* AlB2N3 [C2/m]: r²SCAN+rVV10 minimum first-shell coordination distance d_min of B 1.410 Å, longest B–neighbour distance in the first coordination sphere 1.515 Å